Computed values

| formula | space group | theory | volume [A^3/atom] |
|---|---|---|---|
| copper indium molybdenum oxide CuInMoO5 | No. 5 | r2SCAN | 14.2 |
| Mg2PdPt intermetallic | No. 139 | r2SCAN | 15.5 |